DFT results

Compound; Symmetry; Theory; Result
Al8Cu4Hf; I4/mmm; r²SCAN; "colour CIELAB (L*) 84; colour CIELAB (a*) -1; colour CIELAB (b*) 3; colour CIELAB (C*) 3"
Ti8C5O3; R-3m; r²SCAN; "unscreened plasma energy of free electrons 4.33 eV; least unscreened plasma energy over polarisations 3.48 eV; lowest plasmon 11.22 eV; plasmonic quality −ε1/ε2 at 633 nm 0.12; sunlight absorbed by an opaque piece 45 %; daylight through a 10 nm film 46 %"
PdCs2H4; P4_2/mnm; r2SCAN+rVV10; electron effective mass 1.20 m_e
C6H4Cl2CuN2S; P2_1/m; HSE; sizes of the largest moments within atomic spheres (Cu) 0.70 μB